Simulation summary

r2SCAN run on Sn7Cu2Ca6(010) slab in No. 12, top layer Sn7Cu2Ca6, then Sn7Cu2Ca6 finished: work function = 3.5 eV
r2SCAN run on InAg2Y(111) slab in No. 225, top layer a half-occupied layer of In, then Ag finished: work function = 4.4 eV
r2SCAN run on trigonal Ti2C(10-11) slab in No. 166, top layer Ti, then C finished: work function = 3.1 eV
r2SCAN run on Be12Nb(101) slab in No. 139, top layer Be, then 4 Be finished: work function = 4.9 eV